{"compound": "GaZn3", "space_group": "Pm-3m, no. 221", "method": "r2SCAN", "net magnetization [Bohr magnetons per atom]": 0.0}
{"compound": "Sn3CaTe4", "space_group": "P4/mmm, no. 123", "method": "r2SCAN+rVV10", "enthalpy of formation [eV/atom]": -0.7}
{"compound": "CoV", "space_group": "I41/amd, no. 141", "method": "r2SCAN", "maximum atomic magnetic moment μ_max [μ_B]": 1.16, "saturation magnetization [T]": 0.00, "magnitude of the spin polarisation P at the Fermi energy [%]": 0.00, "ferromagnetic stabilization energy relative to the lowest competing magnetic order [meV per magnetic atom]": -21}
{"compound": "cubic Laves phase lanthanum dialuminide", "space_group": "Fd-3m, no. 227", "method": "the RPA on formation and cohesion (on r2SCAN's orbitals)", "RPA formation energy [eV/atom]": -0.54, "measured": "formation enthalpy -150.7 kJ/mol, or -0.5206 eV/atom"}
{"compound": "chalcopyrite ZnGeSb2", "space_group": "I-42d", "method": "HSE06+D3", "theoretical band gap Eg [eV]": 0.8}
{"compound": "TeSe", "space_group": "P3121, no. 152", "method": "HSE06", "theoretical minimum direct band gap [eV]": 1.09, "measured": "Se0.5Te0.5 (alloy, P3121): optical gap 0.75 eV (approximate, nominal composition, optical absorption)"}
{"compound": "Al4CdAs4S", "space_group": "R3m, no. 160", "method": "HSE06", "theoretical minimum direct band gap [eV]": 2.42}
{"compound": "Mn3Sr4O10", "space_group": "Cmce, no. 64", "method": "r2SCAN+U", "remark": "the crystal is unstable", "O2 release energy [eV per molecule]": 3.86}